Calculated properties

Crystal & Symmetry & System & Method & Remark & Result \\
\hline
Ag2In5Al & I4/mmm & - & HSE12s & - & calculated Eg 0.0 eV \\
RbAcSeTe & R3m & using the KAcSeTe cell parameters & r2SCAN & - & lowest q = 0 optical phonon frequency ν_opt (minus sign if imaginary) 71.07 cm-1; mean clamped-ion dielectric constant 4.936; directionally averaged long-wavelength refractive index 2.222; Δn (ne − no) -0.255 \\
CaAs2N4 & Cc & - & PBEsol & - & G_VRH 40.00 GPa; Young's modulus (Voigt–Reuss–Hill average) 101.2 GPa; maximum phonon frequency at Γ (simulation cell) 966.3 cm-1; Poisson's ratio (Voigt–Reuss–Hill average) 0.265; polycrystalline P-wave velocity 5.412 km s⁻¹; transverse wave speed cT in a polycrystalline solid 3.061 km s⁻¹ \\
WMoRu3Ir3 & Amm2 & - & PBEsol & without LO-TO splitting & highest optical phonon frequency at Γ 250 cm-1 \\
Na2MgPbSe4 & I-4 & at 1 GPa & r2SCAN & without LO-TO splitting & highest optical phonon frequency at Γ 316 cm-1 \\
ZrGeSb & P4/nmm & [001] axis strained uniaxially by +1% & PBEsol & without LO-TO splitting & highest optical phonon frequency at Γ 217 cm-1 \\
3R-AgAlO2 & - & [1-100] axis strained uniaxially by -0.75% & r2SCAN & - & strain energy per atom 0.636 meV atom⁻¹; σ_uniaxial (tensile > 0) -2.243 GPa \\
ZrCuIn & F-43m & using the ZrAuIn cell parameters & GAM & - & density of electronic states g(E) within roughly 0.2 eV on either side of the Fermi level 0.283 states/eV per atom; average band velocity magnitude at EF 2.383 10⁵ m/s \\
Sr2MgZn & P4/mmm & - & PBEsol & - & calculated Eg 0.0 eV \\
BeCdSn2As4 & I-4 & - & TASK & - & hole eff. mass (directional harmonic avg.) 0.144 m_0 \\
Li2InBiCl6 & R-3 & - & r2SCAN & without LO-TO splitting & highest optical phonon frequency at Γ 274 cm-1 \\
LaSc4 & I4/mmm & +2.4% strain along [001], no Poisson relaxation & PBEsol & - & density of electronic states g(E) within roughly 0.2 eV on either side of the Fermi level 1.911 states/eV per atom \\
V4Mo & R-3m & - & GW (G0W0 from PBEsol) & - & calculated Eg 0.0 eV \\
ScIn3Bi2O4 & Amm2 & - & r2SCAN+rVV10 & - & calculated Eg 0.0 eV \\
WTiS2Se2 & P-6m2 & - & GFN1-xTB (tight binding) & - & single-crystal elastic constant C44 5.58 GPa; Poisson's ratio (Voigt–Reuss–Hill average) 0.333 \\
CsTlO2 & R-3m & - & LDA & - & K0 90 GPa \\